formula & symmetry & theory & result \\
\hline
Mn3Fe3Co2Ni2 & P4mm, tetragonal & SevenNet-l3i5 (machine-learned potential) & c44 125.2 GPa; Poisson's ratio (Voigt–Reuss–Hill average) 0.310; longitudinal sound velocity v_l (polycrystalline) 6.136 km/s; v_t (polycrystal) 3.222 km/s; elastic Debye temperature θ_D 483.1 K \\
Mg2Nb2O7 & C2/m & MACE-MPA-0 (machine-learned potential) & isotropic shear modulus μ (Hill approximation) 33.24 GPa; VRH-averaged elastic modulus E 89.69 GPa; Poisson's ratio (Voigt–Reuss–Hill average) 0.349; longitudinal sound velocity v_l (polycrystalline) 6.203 km/s; v_t (polycrystal) 2.987 km/s; elastic Debye temperature θ_D 414.4 K \\